DFT results

A substitutional aluminum impurity at the silicon site (next to 1 Ge, 4 Si and 5 W) in GeSiW in P4mm (1 in 16) was studied in PET-OMat-S (machine-learned potential), where its substitution energy E_sub equals 0.16 eV. Within HSE06, a substitutional nickel impurity at the cobalt site (site 2 of 4) in intermetallic Mn3Co7Pt2 in Pm (1 in 14) (remark: doubtful: the cell isn't fully relaxed) is found to have a substitution energy E_sub of 0.13 eV. Within r2SCAN, a substitutional platinum impurity at the palladium site in intermetallic Sc4Ru3Pd in P4/mmm (1 in 4) is found to have a substitution energy E_sub of -0.85 eV. Within PBEsol, a substitutional tungsten impurity at the niobium site in ordered Ta2.5Nb0.5Rh in P-4m2 (1 in 4) is found to have a substitution energy E_sub of 0.44 eV. A substitutional iodine impurity at the tellurium site in Pb4SSe2Te in P2/m (1 in 4) was studied in SevenNet-l3i5 (machine-learned potential), where its substitution energy E_sub equals -0.25 eV. A substitutional hafnium impurity at the yttrium site in YInSe2 (yttrium indium selenide) in R-3m (1 in 7) was studied in PBEsol, where its substitution energy E_sub equals 2.07 eV. Within OFR2, a substitutional cadmium impurity at the indium site in B4InP5 in Imm2 (1 in 5) (remark: doubtful: it includes the strain energy of another functional's geometry) is found to have a substitution energy E_sub of -0.19 eV. A substitutional rhenium impurity at the niobium site in A15 Nb3Te (1 in 24) was studied in optB86b-vdW (remark: doubtful: it includes the strain energy of another functional's geometry), where its substitution energy E_sub equals 1.30 eV. A substitutional antimony impurity at the bismuth site in BiGeLa4Te2 in P2/m (1 in 4) was studied in PBEsol, where its substitution energy E_sub equals -0.50 eV. A substitutional mercury impurity at the gallium site (site 2 of 6) in a sheet of Ga6SeTe5 (1 in 18) was studied in PBEsol, where its substitution energy E_sub equals 1.19 eV. Within r2SCAN+D3(BJ)-ATM, a substitutional carbon impurity at the boron site in Sc2Rh5CuB2 (scandium rhodium copper boride) in P4/mbm (1 in 8) is found to have a substitution energy E_sub of 1.76 eV. Within r2SCAN+SOC, Sn substituting for Bi in Ba2ZnBi2 in C2/c (1 in 12) (remark: doubtful) is found to have a substitution energy E_sub of 0.61 eV. A substitutional gallium impurity at the manganese site in CsLiMnTe2 (cesium lithium manganese telluride) in I-4m2 (1 in 5) was studied in PET-OMat-S (machine-learned potential) (remark: not the ground state), where its substitution energy E_sub equals 0.08 eV. A substitutional arsenic impurity at the tellurium site in CsRbSeTe in P3m1 (1 in 9) was studied in TM (remark: doubtful: it includes the strain energy of another functional's geometry), where its substitution energy E_sub equals 1.61 eV. A substitutional hydrogen impurity at the oxygen site (next to 1 Ge and 2 Si) in ordered Ge0.5Si0.5O2 in Cmmm (1 in 16) was studied in PBEsol, where its substitution energy E_sub equals 6.05 eV. A substitutional calcium impurity at the copper site (site 1 of 5) in Cu2WO4 (copper tungsten oxide) in P-1 (1 in 8) was studied in r2SCAN, where its substitution energy E_sub equals -4.20 eV. Within HSE06, a substitutional thallium impurity at the germanium site in GeSb2Te4 in R3m (1 in 4) (remark: doubtful: it includes the strain energy of another functional's geometry) is found to have a substitution energy E_sub of -0.02 eV. Within r2SCAN, a substitutional tellurium impurity at the arsenic site (next to 4 In) in ordered In0.875Ga0.125As in I-4m2 (1 in 16) is found to have a substitution energy E_sub of 0.57 eV. Within BEEF-vdW, Ga substituting for Sn in K2SnHfSe4 in P2/m (1 in 4) (remark: doubtful: it includes the strain energy of another functional's geometry) is found to have a substitution energy E_sub of 0.37 eV. Within PBEsol, a substitutional lead impurity at the niobium site in NbTe4 (niobium telluride) in C2/c (1 in 6) is found to have a substitution energy E_sub of 2.36 eV. Sc substituting for Ti in Ti2FePt in P4/mmm (1 in 16) was studied in SevenNet-l3i5 (machine-learned potential), where its substitution energy E_sub equals -0.05 eV. A substitutional copper impurity at the magnesium site in GeMgP2 in I-42d (1 in 10) was studied in SevenNet-l3i5 (machine-learned potential), where its substitution energy E_sub equals 1.14 eV. A substitutional hafnium impurity at the titanium site in intermetallic Ti2Mo in I4/mmm (1 in 18) was studied in PBEsol, where its substitution energy E_sub equals 0.15 eV. Within r2SCAN+rVV10+SOC, a substitutional phosphorus impurity at the tellurium site (8-fold site) in Y7Co2Te2 (yttrium cobalt telluride) in Imm2 (1 in 6) (remark: doubtful: it includes the strain energy of another functional's geometry) is found to have a substitution energy E_sub of 0.12 eV. La substituting for Sr (4-fold site) in Sr5Ag3 in Fmmm (1 in 20) was studied in r2SCAN, where its substitution energy E_sub equals 0.29 eV. A substitutional aluminum impurity at the tin site in intermetallic La4Ag3Sn in I4/mmm (1 in 4) was studied in SevenNet-0 (machine-learned potential), where its substitution energy E_sub equals 0.88 eV. Within mBEEF, a substitutional molybdenum impurity at the hafnium site (site 2 of 2) in Hf2Zr2WC5 (hafnium zirconium tungsten carbide) in R3m (1 in 6) (remark: doubtful: it includes the strain energy of another functional's geometry) is found to have a substitution energy E_sub of 2.32 eV. Within r2SCAN, V substituting for W (next to 8 W) in Ta4W5 in I4/mmm (1 in 15) is found to have a substitution energy E_sub of 0.25 eV. Within PET-MAD-S 1.6 (machine-learned potential), Zn substituting for Al (site 1 of 2) in HfZrPd2Cu2Al2 in P-4m2 (1 in 8) is found to have a substitution energy E_sub of 0.67 eV. Within HSE06, a substitutional mercury impurity at the gold site in intermetallic Hf4Pt3Au in Pm (1 in 4) (remark: doubtful: it includes the strain energy of another functional's geometry) is found to have a substitution energy E_sub of 1.01 eV. Within r2SCAN+rVV10, Pb substituting for Cu in CuCdAlTe3 in Cm (1 in 6) (remark: doubtful: it includes the strain energy of another functional's geometry) is found to have a substitution energy E_sub of 1.55 eV. Within HSE06, a substitutional gallium impurity at the tin site (site 1 of 2) in a sheet of Sn3Se4 (tin selenide) (1 in 12) (remark: doubtful: it includes the strain energy of another functional's geometry) is found to have a substitution energy E_sub of -0.85 eV.